Calculated properties

* CdHgS5Zn3 (R3m, no. 160): GGA-PBEsol lowest optical phonon at the zone centre (negative if imaginary) 23.20 cm⁻¹
* NbVO5 (Pmn21): PET-MAD-S 1.6+D3(BJ) (machine-learned potential) lowest optical phonon at the zone centre (negative if imaginary) 34.56 cm⁻¹